DFT results

[HSE06 on r2SCAN geometries] low-density amorphous InGaZnO₄ (5.53 g/cm³), O atom (bonded to 1 In and 2 Ga; 3.78 Å from the defect) at interstitial H (charge -1; as a hydroxyl; nearest metals In at 2.5 Å, In at 2.7 Å, Zn at 2.7 Å, In at 2.7 Å and In at 2.9 Å) (remark: such values missed their lab check; a learned potential made the glass; metals trap two of the electrons, and in HSE06 such forms are almost never as stable as charge +1; includes a lasting rearrangement of the glass): quadrupole coupling C_Q of ¹⁷O = 5.71 MHz